According to DFT (PBEsol), SrAl4 [I4/mmm] (+1.5% biaxial strain in the (110) plane) has an electronic density of states near the Fermi level (within about 0.2 eV) of 0.272 states/eV per atom, a strain energy per atom of 3.727 meV/atom and an average in-plane stress (tensile positive) of 1.831 GPa.
According to DFT (PBEsol), rock-salt LaSb [Fm-3m] (+2% biaxial strain in the (001) plane) has a strain energy per atom of 11.53 meV/atom and an average in-plane stress (tensile positive) of 2.749 GPa.
According to MACE-MPA-0+D3(BJ) (machine-learned potential), GaAl4Sb5 [Imm2] has an atomic volume of 28.9 Å³ per atom.
According to DFT (PBE), delafossite CuRhO2 [R-3m] (+3% biaxial strain in the (0001) plane) has a strain energy per atom of 12.79 meV/atom and an average in-plane stress (tensile positive) of 5.557 GPa.
At the DFT (PBE) level, HfZr2TiO8 [Cmmm] (-3% biaxial strain in the (001) plane) (remark: doubtful) shows a static k value of 76.2.
At the DFT (PBEsol) level, B2 MgSc [Pm-3m] (+2% uniaxial strain along [110]) (remark: without LO-TO splitting) shows a highest Γ-point phonon frequency of 268 cm-1.
According to r²SCAN+D3(BJ), LuAgV4O12 [P-1] (+1% biaxial strain in the (001) plane, other dimensions held) has a calculated band gap of 1.67 eV.
At the PET-OMat-S (machine-learned potential) level, In2PAs [P-4m2] (-1% biaxial strain in the (100) plane) shows an atomic volume of 27.6 Å³ per atom.
According to DFT-LDA, TaWS2Se2 [P3m1] (+1% biaxial strain in the (0001) plane) has an electronic density of states near the Fermi level (within about 0.4 eV) of 0.342 states/eV per atom.
According to DFT (PBEsol), a 2D slab of TiBr3 (+0.75% biaxial strain in its plane) has a work function Φ of 4.89 eV.
According to hybrid DFT (HSE06), WMoSe2Te2 [P3m1] (+1.5% biaxial strain in the (0001) plane) has a calculated band gap of 0.88 eV.
According to PET-OMat-S (machine-learned potential), Ta2CoCu [P4/mmm] (remark: without LO-TO splitting) has a highest Γ-point phonon frequency of 215 cm-1.